formula	space group	theory	result
hexagonal LiErSn	P6₃mc	r²SCAN	Fermi-level DOS projected onto Er 5d orbitals (per eV per Er atom) 0.41; Fermi-level DOS projected onto Sn 5s orbitals (per eV per Sn atom) 0.002; Fermi-level DOS projected onto Sn 5p orbitals (per eV per Sn atom) 0.085
hexagonal MgRu₆As₄	P6̄m2	r²SCAN	Fermi-level DOS projected onto Ru 4d orbitals (per eV per Ru atom) 0.63; Fermi-level DOS projected onto As 4s orbitals (per eV per As atom) 0.050; Fermi-level DOS projected onto As 4p orbitals (per eV per As atom) 0.13
RuSi	Pnma	r²SCAN	Fermi-level DOS projected onto Ru 4d orbitals (per eV per Ru atom) 1.02; Fermi-level DOS projected onto Si 3p orbitals (per eV per Si atom) 0.19
MgHf3Ru2	P4/mmm	r²SCAN	Fermi-level DOS projected onto Hf 5d orbitals (per eV per Hf atom) 0.31; Fermi-level DOS projected onto Ru 4d orbitals (per eV per Ru atom) 0.11